Simulation summary

Q: What does vdW-DF-cx give for Hf3Ti3N4 (space group R32) (at 16 GPa)?
A: The mean density of states in a window of roughly ±0.2 eV centred on EF is 0.380 states/eV per atom.

Task: estimate the DFT (PBE) result for Al2Pt (space group No. 225) (fixed PtIn2 cell).
Answer: mean density of states in a window of roughly ±0.2 eV centred on EF 0.475 states/eV per atom, mean carrier speed at the Fermi energy 8.989 10⁵ m/s, GH 26.16 GPa, isotropic Young's modulus in the Voigt–Reuss–Hill (VRH) scheme 58.59 GPa, single-crystal elastic constant C11 55.16 GPa and single-crystal elastic constant C12 10.95 GPa

Q: What does r2SCAN meta-GGA give for Co4GeSi (space group P-6m2)?
A: The mean density of states in a window of roughly ±0.2 eV centred on EF is 0.818 states/eV per atom.

Q: What does vdW-DF-C09 give for AlInO3 (space group No. 160) (remark: doubtful)?
A: The mean density of states in a window of roughly ±0.2 eV centred on EF is 0.164 states/eV per atom.

Q: What does DFT (PBEsol) give for Al2CoCu (space group No. 225) (fixed IrCoAl2 cell)?
A: The mean density of states in a window of roughly ±0.2 eV centred on EF is 0.544 states/eV per atom, the mean carrier speed at the Fermi energy is 5.297 10⁵ m/s and the highest spin moment of any atom is 0.000 μB.

Q: What does DFT (PBE) give for CHf5N4 (space group No. 166) (+1.5% (0001) biaxial strain)?
A: The mean density of states in a window of roughly ±0.2 eV centred on EF is 0.285 states/eV per atom, the E_strained − E_unstrained is 8.399 meV atom⁻¹ and the avg. in-plane stress (+ = tension) is 7.444 GPa.

Q: What does DFT-LDA give for BiInO2Se (space group No. 107)?
A: The mean density of states in a window of roughly ±0.2 eV centred on EF is 0.175 states/eV per atom.

Task: estimate the SCAN result for Zr2CN (space group R-3m).
Answer: mean density of states in a window of roughly ±0.2 eV centred on EF 0.242 states/eV per atom and mean carrier speed at the Fermi energy 8.491 10⁵ m/s

Q: What does DFT (PBE) give for Co2Cu (space group No. 140) (pressurized to 9 GPa)?
A: The mean density of states in a window of roughly ±0.2 eV centred on EF is 1.093 states/eV per atom, the spin polarization around the Fermi energy is -71.18 % and the highest spin moment of any atom is 1.664 μB.

Q: What does DFT-LDA give for BRe3 (space group No. 63)?
A: The mean density of states in a window of roughly ±0.2 eV centred on EF is 0.558 states/eV per atom.

Q: What does r2SCAN meta-GGA give for HfTiWN3 (space group P3m1)?
A: The mean density of states in a window of roughly ±0.2 eV centred on EF is 0.466 states/eV per atom.

Task: estimate the DFT (PBEsol) result for SnPb5Si2 (space group Cm).
Answer: mean density of states in a window of roughly ±0.2 eV centred on EF 0.255 states/eV per atom